compound; symmetry; system; method; remark; substitution energy [eV]
trigonal Hf₂S₅SeSn; P3m1; P substituting for Se (P_Se), 1 in 4; rev-vdW-DF2; -; 2.08
triclinic ordered MoSSe₀.₇₅Te₀.₂₅; P1; P substituting for S (P_S) (site 1 of 4), 1 in 8; r2SCAN+D3(BJ); -; 1.52
IrSn; P-3m1; Lu substituting for Sn, 1 in 18; BLYP; doubtful: it includes the strain energy of another functional's geometry; -1.42
ZrMoSe3Te; P3m1; S substituting for Se (site 3 of 3), 1 in 12; LAK; doubtful: it includes the strain energy of another functional's geometry; -0.64
monoclinic Al₂Ga₅P₄Sb₃; Cm; Ge substituting for Sb (Ge_Sb) (site 2 of 3), 1 in 9; HSE; doubtful: it includes the strain energy of another functional's geometry; 0.45
monoclinic CdH₂O₂; -; Ag substituting for Cd (Ag_Cd), 1 in 6; MACE-MPA-0 (machine-learned potential); -; 2.38
Ruddlesden-Popper Ba₂O₄Zr; I4/mmm; Sr substituting for Ba (Sr_Ba), 1 in 10; r2SCAN+D3(BJ); -; 0.09
tetragonal Cs₂UO₄ (cesium monouranate); I4/mmm; Nb substituting for U (Nb_U), 1 in 5; r²SCAN; -; 4.93
In2S2Te; I41md; P substituting for S, 1 in 12; GGA-PBEsol; -; 2.07
orthorhombic Al₂Ti; Cmmm; Cu substituting for Al (Cu_Al) (site 3 of 3), 1 in 24; MS-PBEl; doubtful: it includes the strain energy of another functional's geometry; 0.35
InCoSb; F-43m; Ir substituting for Co, 1 in 8; r²SCAN; -; -0.77
B20 cobalt monosilicide; -; Nb substituting for Co (Nb_Co), 1 in 16; HSE; doubtful: it includes the strain energy of another functional's geometry; 2.38
A15 IrNb₃; -; Li substituting for Nb (Li_Nb), 1 in 24; rev-vdW-DF2; doubtful: it includes the strain energy of another functional's geometry; 1.35
triclinic AsIn₆Sb₅; P1; Cd substituting for In (Cd_In) (site 3 of 6), 1 in 18; LDA; doubtful: it includes the strain energy of another functional's geometry; 0.45
orthorhombic BiInMg₂; Pmmn; Hg substituting for In (Hg_In), 1 in 8; r²SCAN; doubtful; -0.24
monoclinic BiS₄ScTl₂; P2/m; Pb substituting for Bi (Pb_Bi), 1 in 4; LDA; doubtful: it includes the strain energy of another functional's geometry; 0.23
hexagonal CoCuIn₂; P6/mmm; Mg substituting for In (Mg_In) (next to 6 Cu), 1 in 18; MACE-MPA-0 (machine-learned potential); -; -0.23
monoclinic Ge₃Si₅Sn₄; Pm; Bi substituting for Sn (Bi_Sn) (next to 2 Si and 2 Sn), 1 in 8; HSE; doubtful; 0.87
B27-titanium monoboride; -; Al substituting for B (Al_B), 1 in 16; HSE; -; 3.14
FeB-type zirconium monogermanide; -; Ga substituting for Ge (Ga_Ge), 1 in 16; r²SCAN; -; 0.04
rhombohedral IrO₆Sr₄; R3̄c; Cd substituting for Ir (Cd_Ir), 1 in 4; r2SCAN+rVV10; -; 0.21
hcp Fe; P63/mmc; Si substituting for Fe, 1 in 36; r²SCAN; doubtful: it includes the strain energy of another functional's geometry; -6.10
CaTi3Bi4; Fmmm; Ta substituting for Ti (site 2 of 2), 1 in 12; GGA-PBEsol; -; 0.96
orthorhombic Cu₃SiY₂; Pmm2; Al substituting for Si (Al_Si), 1 in 4; GGA-PBEsol; -; 0.72
alpha-molybdenum diboride; P6/mmm; Ga substituting for Mo (Ga_Mo), 1 in 8; LDA; doubtful: it includes the strain energy of another functional's geometry; 3.02
monoclinic C₃Ge₆Si₅; Cm; B substituting for C (B_C) (next to 4 Ge), 1 in 6; BEEF-vdW; doubtful: it includes the strain energy of another functional's geometry; -1.03
tetragonal Al₂Ni₄ScTi; P4/mmm; Zr substituting for Ti (Zr_Ti), 1 in 4; BEEF-vdW; -; 0.12
Hf2Ge; I4/mcm; Pd substituting for Hf, 1 in 16; PET-OMat-S (machine-learned potential); -; 1.37
orthorhombic Al₃W; Pmm2; Mn substituting for W (Mn_W), 1 in 8; r²SCAN; -; -0.14
Fe4Pt4Ni5; P-1; Co substituting for Ni (next to 4 Fe and 8 Ni), 1 in 10; r²SCAN; doubtful: it includes the strain energy of another functional's geometry; 0.08
orthorhombic AuLa₂Rh₃Sb₄; C222; Ca substituting for La (Ca_La), 1 in 6; GGA-PBEsol; -; 1.11
Cu2InGaS4; I-42m; Pb substituting for Cu, 1 in 8; LDA; doubtful: it includes the strain energy of another functional's geometry; 2.07